DFT results

[PBEsol+D3(BJ)] Zn₂MgK₃As₃O₁₂ in C2, no. 5 (remark: doubtful: it includes the strain energy of another functional's geometry): mixing enthalpy with respect to I4̄ KMgAsO₄ and I4̄ KZnAsO₄ = -1.309 meV per atom